DFT-PBEsol run on CaPdAu4 [F-43m] finished: volume = 19 Å³/atom